Computed values

crystal	case	functional	remark	result
non-crystalline In–Ga–Zn oxide with [In]:[Ga]:[Zn] = 3:1:1	O atom (bonded to 4 In; 2.88 Å from the defect) at an O vacancy holding one H (charge +1; as H on metal; the missing O was bonded to 3 In and 1 Ga; nearest metals Ga at 1.7 Å, In at 2.3 Å, In at 2.6 Å, In at 2.7 Å and In at 3.3 Å)	LAK on r2SCAN geometries	such values missed their lab check; a learned potential made the glass	quadrupole coupling C_Q of ¹⁷O 3.28 MHz
monoclinic P21/c HfO2 with 6.25% cation-site Nd doping and 1.56% of O sites vacant for charge compensation	0 GPa, Hf30Nd2O63 quasirandom supercell, single configuration	DFT (PBEsol)	not checked against measurements	mean optical permittivity 4.92